First-principles data

α-cristobalite SiO2(101) with 4.9 single silanols per nm², C atom (in C12H14O3Y; bonded to 3 C and Y; C-C 1.41 to 1.49 Å, C-Y 2.71 Å) of the adsorbed product of the step O-Y(MeCp)2* + O3 → O-Y(MeCp)(MeCpO3)* (earlier: Y(MeCp)3 binds at O-H and loses MeCp as MeCpH), coverage 0.61 per nm² by PBEsol ΔSCF on r²SCAN+rVV10 geometries (remark: not checked against measurements; the product may have lower forms) => core-level C 1s binding-energy shift (relative to C bonded to 3 C and Y in gaseous Y(MeCp)3) 0.52 eV
clean monoclinic HfO2(-111) surface, C atom (bonded to 3 H and Al, and to Hf of the surface) of intact adsorbed AlMe2(OiPr), surface coverage 0.76 nm⁻² by r²SCAN ΔSCF on r²SCAN+rVV10 geometries (remark: not checked against measurements) => core-level C 1s binding-energy shift (relative to C bonded to 3 H and Al in gaseous AlMe2(OiPr)) -0.78 eV, initial-state part of the C 1s shift (relative to C bonded to 3 H and Al in gaseous AlMe2(OiPr)) 0.55 eV, final-state (screening) part of the C 1s shift (relative to C bonded to 3 H and Al in gaseous AlMe2(OiPr)) -1.33 eV